Calculated properties

Task: estimate the r2SCAN + spin-orbit coupling result for 1T-Ta2CS2 (P-3m1) (r2SCAN structure) (remark: without dispersion, so weakly bound layers or chains may lie too far apart).
Answer: ρλ along the a axis at constant λ 13.8 ×10⁻¹⁶ Ω m², (ρ₀λ)_c, constant mean free path 488 ×10⁻¹⁶ Ω m² and ρ·λ (constant-MFP model, with ρ taken as 3/Tr σ) 20.5 ×10⁻¹⁶ Ω m²

Q: What does ωB97X-D3(BJ) give for the ligand-exchange reaction Si(CH₃)₃(N(CH₃)₂) + BH₃ → SiH(CH₃)₂(N(CH₃)₂) + BH₂CH₃ in the gas phase?
A: The internuclear separation of the reacting Si–C bond in the first reactant is 1.87 Å, the Si-C Mayer BO (reacting bond, reactant 1) is 1.13, the Si partial charge in the first reactant (Hirshfeld scheme) is 0.41 e, the d(B–H) of the reacting bond in the second reactant is 1.20 Å, the BO_Mayer(B–H) of the reacting bond in reactant 2 is 0.98 and the Hirshfeld (stockholder) charge of boron in the second reactant is 0.18 e.

Q: What does optB88-vdW//rev-vdW-DF2 give for the surface reaction SiI₂N(CH₃)₂_ads → N(CH₃)₂_ads + SiI₂_ads on Mo₃Si(110), Si termination (remark: not checked against measurements)?
A: The reaction energy relative to isolated adsorbed species, without coadsorbate interactions is 0.23 eV.

Task: estimate the r2SCAN-D4//PBE0-D3(BJ) result for the gas-phase reaction CH2C(NH2)NH2 → CH2CNH2 + NH2 (remark: not checked against measurements).
Answer: ΔH_298K of reaction 400.9 kJ mol⁻¹

Q: What does B3LYP-D4/C-PCM give for the first intermediate in the aqueous cleavage of the Si-Si bond of SiH(SiH3)2-SiH3 (a cluster model of silicon) by OH⁻ (3 further explicit waters, etchant at 1 mol/L, associative path; at this point: adduct)?
A: The distance between the central Si and the leaving Si is 2.341 Å, the new-bond length d(Si–O) is 1.844 Å and the angle of the new bond relative to the bond to the leaving group is 98 degrees.

Q: What does r2SCAN ΔSCF on r2SCAN+rVV10 geometries give for an O atom (bonded to H and C, and to Cu of the surface) of intact adsorbed EtOH on bare (111)-oriented copper surface (surface concentration Γ = 1.14 nm⁻²)?
A: The BE(O 1s) relative to the Fermi edge with single-line experimental calibration is 533.09 eV.

Q: What does PBEsol ΔSCF on r2SCAN+rVV10 geometries give for a B atom (in BCl2; bonded to 2 Cl, and to C of the surface) of reacted BCl3 (split into CH3BCl2 (with CH3 from the slab, with no bond to the surface) and Cl (on Si)) on amorphous SiO₂ with 4.1 Si-CH₃ groups/nm² (surface concentration Γ = 0.69 nm⁻²) (remark: not checked against measurements; one small patch, and a learned potential made the glass; other products may be lower)?
A: The ΔBE(B 1s) vs. gas-phase BCl₃ (reference B bonded to 3 Cl) is -2.26 eV.

Q: What does DD-PBE0 on HSE06 geometries give for a vacancy–vacancy defect pair (V_Ge–V_Si) in zincblende SiGe (an ordered alloy, charge -3, spin 1/2, about C1 symmetry, nucleus: Si with 4 Ge at 2.41 to 2.45 Å, 5.57 Å from the atom with the most spin) (remark: sensitive to the k-mesh; rough, as it's sensitive to the k-mesh; the isotropic part lacks core polarization)?
A: The isotropic ²⁹Si hyperfine parameter A_iso is -19.0 MHz and the anisotropic part b of the silicon-29 hyperfine interaction (where A∥ = a + 2b) is -3.07 MHz.

Q: What does RPBE give for Cu_6 cluster on TiN(111) with F at 100% of the next-layer N sites (unreacted with the surface) (remark: the same calculation in r2SCAN+rVV10 missed its lab check; an idealized termination)?
A: The energy of the heaped or upright form less the flat-lying form is 0.33 eV.

Task: estimate the DD-r2SCAN result for a F–N defect pair (F_O–N_O) in theta-aluminum oxide (energetically preferred configuration in each charge state) (remark: the supercell may bias an open shell's anisotropy; not checked against measurements).
Answer: P_min (q = +1, E_F at VBM), lowest principal value of the elastic dipole tensor P_ij (P > 0 for expansion) 2.3 eV, elastic dipole tensor, middle principal component, q = +1, E_F at VBM, positive if the defect expands the lattice 5.4 eV and highest elastic dipole principal value for the defect with charge +1, Fermi level at the top of the valence band (expansion positive) 8.5 eV

Q: What does r2SCAN+rVV10 give for the reaction Si-OH + NH3 → Si-NH2 + H2O of one molecule with one Si-OH bond in amorphous SiO₂ (OH/Si = 1/6, modeled as Si₃₆O₇₅H₆) (at one typical 1.61 Å bond of the attacked SiO4 unit, leaving O attached to 1 H and 1 Si, its other bond at 119° to this one) (remark: this method missed its lab check on reaction energies; the glass is a bond-switching model)?
A: The ΔG of reaction with the byproduct outgassed at 25 °C, 1 bar per gas is 0.41 eV, the ΔG of reaction with the byproduct outgassed at 400 °C, 1 bar per gas is 0.38 eV and the ΔG of reaction with the byproduct outgassed at 900 °C, 1 bar per gas is 0.33 eV.

Q: What does DFT (r2SCAN) give for an O atom (bonded to 1 In and 2 Ga; 2.69 Å from the defect) at an O vacancy holding two H (charge +2; as one H on metal and a hydroxyl; the missing O was bonded to 1 In, 1 Ga and 2 Zn; nearest metals Ga at 1.8 Å, In at 2.1 Å, Zn at 2.4 Å, Zn at 2.5 Å and In at 3.5 Å) in amorphous InGaZnO4 (cooled at 270 K/ps) (remark: such values missed their lab check; a learned potential made the glass)?
A: The ¹⁷O quadrupolar coupling constant C_Q is 5.92 MHz and the electric-field-gradient (EFG) asymmetry η is 0.51.